Crystal	Space group	Case	Theory	Smaller of the magnetic-ion shares of the valence and conduction band edge states in DMFT, taken as 0 when no gap exists or a wide band sets it [%]
Fe2GaB2 (iron gallium boride)	I41/amd	double counting: fixed, kelvin: 600	r2SCAN+DMFT at 600 K with a fixed double counting	0.00